- OsO₄/hydroxylated α-Al₂O₃(0001), bridging OH density 15.3 nm⁻², coverage 0.73 per nm², intact: r2SCAN+rVV10 shortest bond from adsorbate Os to surface O 2.72 Å, shortest hydrogen bond (O-H···O, from the surface's H to the acceptor) 1.93 Å, largest change in Os-O bond length on adsorption 0.013 Å